Calculated properties

Compound  Symmetry  Functional  Result
LaLuTeO6  P-31c, #163  the learned potential PET-MAD, at its own relaxed structure and not DFT's  volume in a learned potential, at its own relaxed structure 14.62 Å³ per atom; formation energy in a learned potential, at its own relaxed structures -2.677 eV per atom; energy above rivals in a learned potential, at its own relaxed structures 53 meV per atom
orthorhombic CsPbCl3  Pnma, #62  an optimally tuned hybrid (PBE-based, with a spin-orbit correction)  calculated excess of the least direct gap over the band gap, by the optimally tuned hybrid 0.00 eV
GeNb2O7  C2/c, #15  r²SCAN  calculated band gap 2.84 eV
NaBaPO4  I-4, #82  PBE  net moment 0.00 μB per atom